DFT results

Ti$_{11}$O$_{18}$(010) slab (P1, #1) by r²SCAN → E$_{ad}$ of H using r²SCAN -0.778 eV
MnP-type platinum monogermanide(011) slab (Pnma, #62) by r²SCAN → E$_{ad}$ of H using r²SCAN -0.25 eV, E$_{ad}$ of O using r²SCAN 1.16 eV, hydrogen adsorption energy minus oxygen adsorption energy with the r2SCAN meta-GGA functional -1.40 eV
tetragonal triiron boride(110) slab (I$\bar{4}$, #82) by r²SCAN → E$_{ad}$ of H using r²SCAN -0.49 eV, E$_{ad}$ of S using r²SCAN -1.84 eV, hydrogen adsorption energy minus sulfur adsorption energy with the r2SCAN meta-GGA functional 1.35 eV
Co$_{3}$Pd$_{5}$(001) slab (P4/mmm, #123) by r²SCAN → E$_{ad}$ of H using r²SCAN -0.56 eV, E$_{ad}$ of S using r²SCAN -2.49 eV, hydrogen adsorption energy minus sulfur adsorption energy with the r2SCAN meta-GGA functional 1.93 eV
Mn$_{2}$Co$_{4}$GaGe(11$\bar{2}$0) slab (R$\bar{3}$m, #166) by r²SCAN → E$_{ad}$ of H using r²SCAN -1.01 eV, E$_{ad}$ of N using r²SCAN -1.11 eV, hydrogen adsorption energy minus nitrogen adsorption energy with the r2SCAN meta-GGA functional 0.10 eV
B2 ZrRh(110) slab by r²SCAN → E$_{ad}$ of H using r²SCAN -0.71 eV, E$_{ad}$ of S using r²SCAN -3.204 eV, hydrogen adsorption energy minus sulfur adsorption energy with the r2SCAN meta-GGA functional 2.49 eV
ZrNbN (P4/nmm, #129), slab: large by r²SCAN (remark: +0.12 eV on another face) → E$_{ad}$ of H using r²SCAN -1.15 eV
rock-salt titanium carbide(100) slab by r²SCAN → E$_{ad}$ of H using r²SCAN -0.52 eV, *NH$_{2}$ adsorption energy ΔE from r2SCAN 0.36 eV, r2SCAN adsorption energy of H relative to that of NH$_{2}$ -0.89 eV
Zr$_{3}$Ni(010) slab (Cmcm, #63), slab: large by r²SCAN → E$_{ad}$ of H using r²SCAN -1.22 eV
cubic zirconium carbide(100) slab by r²SCAN → E$_{ad}$ of H using r²SCAN -0.62 eV
Pd7Se4 (P21212), (001) surface by r²SCAN → E$_{ad}$ of H using r²SCAN -0.26 eV, *CO adsorption energy ΔE from r2SCAN -0.835 eV, r2SCAN adsorption energy of H relative to that of CO 0.57 eV
Ta3In (P4/mmm), (001) surface by r²SCAN → E$_{ad}$ of H using r²SCAN -0.64 eV
Ni$_{3}$Bi$_{2}$Sb(310) slab (Cmcm, #63), slab: large by r²SCAN → E$_{ad}$ of H using r²SCAN -0.512 eV, *CO adsorption energy ΔE from r2SCAN -1.66 eV, r2SCAN adsorption energy of H relative to that of CO 1.15 eV
Pr$_{2}$MoC$_{2}$(001) slab (P4$_{2}$/mnm, #136) by r²SCAN → E$_{ad}$ of H using r²SCAN -0.92 eV, *OH adsorption energy ΔE from r2SCAN -2.428 eV, r2SCAN adsorption energy of H relative to that of OH 1.51 eV
TlHg4Se5 (R3m), (11-20) surface by r²SCAN → E$_{ad}$ of H using r²SCAN 0.279 eV, *CO adsorption energy ΔE from r2SCAN -0.11 eV, r2SCAN adsorption energy of H relative to that of CO 0.39 eV
Tm$_{4}$Pt$_{3}$(3$\bar{2}$$\bar{1}$2) slab (R$\bar{3}$, #148) by r²SCAN → E$_{ad}$ of H using r²SCAN -1.07 eV, *CO adsorption energy ΔE from r2SCAN -2.507 eV, r2SCAN adsorption energy of H relative to that of CO 1.44 eV